| crystal | space group | system | functional | remark | result |
|---|---|---|---|---|---|
| Ag2GaAlS4 | I-4 | interstitial H, in the growth that favours it most | r2SCAN with HSE06 band edges | - | ΔE_f(q = +1) with the Fermi energy at the VBM 0.22 eV; ΔE_f(q = 0) with the Fermi energy at the VBM 2.47 eV; ΔE_f(q = -1) with the Fermi energy at the VBM 4.00 eV |
| rock-salt yttrium mononitride | Fm3̄m, No. 225 | O_N defect | DD-RSH-CAM | further charges may be stable | (0/+1) level relative to the valence band maximum 1.09 eV; (0/+1) level's depth below the conduction band minimum 0.00 eV |
| SrGaAlS4 | P4/nbm | Ga vacancy | r2SCAN with HSE06 band edges | further charges may be stable | number of unpaired spins in charge state +3 0.00; number of unpaired spins in charge state +1 0.00; number of unpaired spins in charge state -1 0.00; number of unpaired spins in charge state -2 1; number of unpaired spins in charge state -3 0.00 |
| double perovskite MgLa₂GeO₆ | - | V_Mg defect | r2SCAN with HSE06 band edges | further charges may be stable | E_ZPL (electron capture, initial charge +2) 4.93 eV; reorganisation energy λ for electron capture by a centre of charge +2 3.48 eV; average phonon energy for electron capture in charge state +2 54 meV; lower-bound Huang-Rhys factor for capture of an electron by the defect with charge +2 64.6; classical barrier for electron capture by multiphonon emission at a center of charge +2 0.15 eV; peak photon energy emitted if electron capture by the +2 charge state is radiative 1.45 eV |
| tetragonal strontium magnesium molybdenum oxide | - | V_Mo defect, growth conditions giving the lowest defect formation energy | r2SCAN with HSE06 band edges | further charges may be stable | defect formation energy with E_F halfway between the VBM and CBM 6.88 eV |
| CdGe(As₀.₇₅P₀.₂₅)₂ | I4̄2d, No. 122 | randomly mixed alloy | r2SCAN+rVV10 | - | average cadmium–arsenic nearest-neighbour (NN) separation 2.63 Å; average cadmium–phosphorus nearest-neighbour (NN) separation 2.56 Å; average germanium–arsenic nearest-neighbour (NN) separation 2.43 Å; average germanium–phosphorus nearest-neighbour (NN) separation 2.35 Å |
| (1 0 0) copper metagermanate surface | P2₁/c, No. 14 | terminated by half a layer of O over half a layer of Ge, half a layer of O and O | DFT-r2SCAN | - | shift of the outer O atoms toward the vacuum, relative to the slab midplane -0.12 Å |
| Bi₂TeS₂ | R3m, No. 160 | V_S defect, 3a site, fractional coordinates 0, 0, 0.83, growth limit where the defect forms most readily | r2SCAN+rVV10 with HSE06 band edges | further charges may be stable | defect formation energy with E_F halfway between the VBM and CBM 0.33 eV |
| (101̄1) C40 chromium disilicide surface | - | terminated by half a layer of Si over Si | DFT-r2SCAN | - | shift of the outer Si atoms toward the vacuum, relative to the slab midplane -0.06 Å |
| (112̄0) OsLa₆NaI₁₂ surface | R3̄, No. 148 | terminated by I over I | r2SCAN+rVV10 | - | shift of the outer I atoms toward the vacuum, relative to the slab midplane -0.08 Å |
| (1 1 1̄) RuFeO₄ surface | P2₁/c, No. 14 | terminated by 0.75 O (out of O) over FeRuO₂, from the bulk band edges | DFT-r2SCAN | - | conduction band minimum below the vacuum level 5.8 eV |
| MgCaSe₂ | R3̄m, No. 166 | Hᵢ defect, growth conditions giving the lowest defect formation energy | r2SCAN with HSE06 band edges | - | ΔE_f(q = +1) with the Fermi energy at the VBM 0.68 eV; ΔE_f(q = -1) with the Fermi energy at the VBM 4.02 eV |
| (0 1 0) InPd₃Ba₃ surface | Cmcm, No. 63 | terminated by 2 Ba over Pd | DFT-r2SCAN | - | γ_surf 0.5 J m-2 |
| GaInF₄ | C2/c, No. 15 | V_F (q = 0) defect, 8f site at (0.11, 0.37, 0.92), F-rich conditions | DFT-r2SCAN | - | defect formation energy without geometry optimisation 5.44 eV; total moment difference (final − initial) 1 μB |
| (1 1 0) Sn₃Mn₂O₈ surface | C2/m, No. 12 | terminated by O over O and Mn | r2SCAN+U | - | isotropic surface stress f (tensile positive) 1.0 N/m |
| C7H4O2SZn | C2/c | - | r2SCAN+rVV10 | - | layer exfoliation energy 8.8 meV/Å^2; E_exf per atom 8 meV per atom; monolayer ionization energy 4.85 eV; 1L electron affinity 1.82 eV; geometric thickness of one layer (without vdW radii) 13.19 Å |
| (0 1 0) V₃FeO₈ surface | Cm, No. 8 | terminated by V3FeO8 over V3FeO8 | r2SCAN+U | - | on-site magnetic moment μ of the outermost Fe atoms 3.78 μB |
| triclinic dimagnesium diborate | - | Oᵢ defect | r2SCAN with HSE06 band edges | - | emission linewidth at 300 K for electron capture by the -1 charge state 1.06 eV |
| beta-trisilicon tetranitride | P6₃/m, No. 176 | V_Si-P_Si complex | DFT-r2SCAN | P_Si–v_Si can rearrange into a lower defect; v_Si(-4) may not be converged; v_Si can rearrange into a lower defect | pair binding energy for (P_Si–V_Si) (q = -3) from P_Si (q = +1) + V_Si (q = -4) (> 0 is attractive) 2.89 eV |
| Sc₂YN₃ | P3̄m1, No. 164 | Nᵢ defect | r2SCAN with HSE06 band edges | further charges may be stable | E_ZPL (electron capture, initial charge +2) 0.54 eV; reorganisation energy λ for electron capture by a centre of charge +2 0.48 eV; average phonon energy for electron capture in charge state +2 108 meV; lower-bound Huang-Rhys factor for capture of an electron by the defect with charge +2 4.4; classical barrier for electron capture by multiphonon emission at a center of charge +2 0.00 eV |
| orthorhombic calcium dihydride | - | V_Ca defect | DFT-HSE06 | - | (0/+2) level relative to the valence band maximum 1.71 eV; (0/+2) level's depth below the conduction band minimum 2.34 eV; (-2/0) level relative to the valence band maximum 2.40 eV; (-2/0) level's depth below the conduction band minimum 1.65 eV |
| (112̄0) AlBiF₆ surface | R3̄, No. 148 | terminated by F over 2 F | DFT-r2SCAN | - | γ_surf 0.6 J m-2 |
| AlTbSr₂Se₅ | Cmc2₁, No. 36 | V_Al defect, growth conditions giving the lowest defect formation energy | r2SCAN+rVV10 with HSE06 band edges | further charges may be stable | ΔE_f(q = +1) with the Fermi energy at the VBM 0.74 eV; ΔE_f(q = 0) with the Fermi energy at the VBM 2.14 eV; ΔE_f(q = -1) with the Fermi energy at the VBM 2.52 eV; ΔE_f(q = -2) with the Fermi energy at the VBM 3.73 eV; ΔE_f(q = -3) with the Fermi energy at the VBM 5.60 eV |
| titanium(IV) sulfide | R3̄m, No. 166 | P_S defect, growth conditions giving the lowest defect formation energy | r2SCAN+rVV10 with HSE06 band edges | further charges may be stable | ΔE_f(q = +3) with the Fermi energy at the VBM 2.20 eV; ΔE_f(q = +1) with the Fermi energy at the VBM 2.45 eV; ΔE_f(q = -1) with the Fermi energy at the VBM 2.67 eV |